Computed values

crystal, space group, functional, 5p orbital population per Ba atom (occupied states), normalized first moment of the occupied Ba 5p projected density of states about the VBM [eV], 4d orbital population per Cd atom (occupied states), normalized first moment of the occupied Cd 4d projected density of states about the VBM [eV], 5s orbital population per Sn atom (occupied states), normalized first moment of the occupied Sn 5s projected density of states about the VBM [eV]
BaCdSn₂F₈, "P2/m, no. 10", r2SCAN+rVV10, 5.9, -11.20, 9.9, -7.21, 1.7, -3.57